Calculated properties

- wurtzite-type Al₀.₆₇Sc₀.₃₃N substituted with calcium on 18.8% of the cation sites and compensating nitrogen vacancies on 6.25% of the nitrogen sites, zero stress, one Al₂₃Sc₁₆Ca₉N₄₅ special quasirandom structure (SQS): r2SCAN+rVV10 (remark: the same calculation in HSE06 missed its lab check) calculated band-gap energy (counting any defect levels) 1.59 eV